{"formula": "Cu₂InAlO₄", "sg": "C2/m", "case": "+1% isotropic strain within the (010) plane", "xc": "PBE+U+D3", "remark": "doubtful", "hole effective mass (harmonic mean over directions) [m0]": 2.529}
{"formula": "Na₂CaSiO₄", "sg": "I-42m", "xc": "BLYP", "calculated direct gap E_g,dir [eV]": 4.735}